We ran HSE06 on NbReO6 (P4, tetragonal) and found that its computed direct band gap is 2.11 eV.

We ran r²SCAN+rVV10 on the (110) surface of LiAsO3 (C2/c) and found that its surface energy γ is 0.6 J m⁻².

We ran r²SCAN on the (10-10) face of NdRu3B2 (P6/mmm, hexagonal) and found that its surface energy γ is 2.2 J m⁻².

We ran vdW-DF3-opt2 on zirconium nitride iodide (ZrNI) (R-3m, rhombohedral) and found that its net spin moment is 0.0 μB/atom.

We ran r²SCAN+rVV10 on thallium tin triiodide (TlSnI3) (Cmcm, orthorhombic) and found that its mean atomic volume is 39 Å^3/atom.

We ran r²SCAN on Bi2TeO6 (Cmce, orthorhombic) and found that its formation enthalpy is -1.3 eV/atom.

When CsAcTe2 (Fm-3m, cubic) is calculated with r²SCAN+rVV10, the formation enthalpy is -1.5 eV/atom.

We ran r²SCAN on LaThPbAs (P4/nmm, tetragonal) and found that its formation enthalpy is -1.2 eV/atom.

When Au(100)|MgO|MgO|MnO at −2% strain is calculated with our DFT code (PBE), the E_vac − EF is 3.50 eV, the ordering energy (ΔE_ord) is -52.4 meV and the work of separation W_sep is 1.50 J m⁻².

We ran HSE06+D3 on TlGeON (Pca21, orthorhombic) and found that its computed Eg is 3.5 eV.

We ran r²SCAN+rVV10 on the (100) surface of NaInSi2O6 (C2/c) and found that its surface energy γ is 1.4 J m⁻².

When Ti2MoSb2 (I4/mmm, tetragonal) is calculated with r²SCAN (remark: the magnetic order is undecided), the net spin moment is 0.0 μB/atom.

We ran r²SCAN on KWO3 (Pm-3m, cubic) and found that its mean atomic volume is 12 Å^3/atom.

We ran VASP (PBEsol with hybrid band edges) on CuGaO2 doped to 10^18.5 cm⁻³ with zinc and prepared at a growth temperature of 900 °C, a copper share of 1 and an anion share of 0.4 and found that its log₁₀(compensating charge density/cm⁻³) is 17.

When layered lithium chromium oxide is calculated with r²SCAN, the formation enthalpy is -2.4 eV/atom.

When AcGaO3 (R-3c, rhombohedral) is calculated with G0W0@r²SCAN, the lowest direct Eg^QP (G0W0 from r2SCAN) is 5.49 eV and the minimum direct gap minus fundamental gap from G0W0 on top of r2SCAN is 0.16 eV.

When Rh3Ag/Ru(0001) under −1% strain is calculated with VASP (RPBE), the d-band centroid is -1.71 eV, the minimum energy change for swapping with a second-layer atom is 0.55 eV, the ΔE(OH) − ΔE_scaling(OH) is 0.03 eV and the oxygen reduction reaction (ORR) overpotential is 1.20 V.

When TlBiO2Cl2 (Pmma, orthorhombic) is calculated with optB86b-vdW, the net spin moment is 0.0 μB/atom.

We ran r²SCAN+rVV10, with faces that a learned potential relaxed and DFT didn't on LaScSb (I4/mmm, tetragonal) (face: (0 0 1)) and found that its formation energy of a 5 nm nanoparticle from MLIP-relaxed slabs (no DFT relaxation) is -0.798 eV/atom.

When interstitial H in Ca2BiI (C2/m) is calculated with r²SCAN+rVV10, against HSE06's band edges, the energy separation between the deepest defect level and the nearest band edge is 0.61 eV, the donor ionisation energy (EC − ED) is 0.97 eV and the acceptor energy level EA measured from the top of the valence band is 0.61 eV.

When the Ba impurity in a 10 nm Al7Ga14In15N36 layer is calculated with HSE06 with charge correction, with the valence edge from PBE+U shifted to HSE06, the defect level position above Ev is 1.144 eV.

We ran r²SCAN+rVV10 on the (10-11) face of CsPd2Pb3 (P-6m2, hexagonal) and found that its surface energy γ is 0.4 J m⁻².

When HfSeS (P21/m, monoclinic) is calculated with HSE06, the computed Eg is 1.4 eV.

When Rh3CdB (Pm-3m, cubic) is calculated with PBE, the mean atomic volume is 14 Å^3/atom.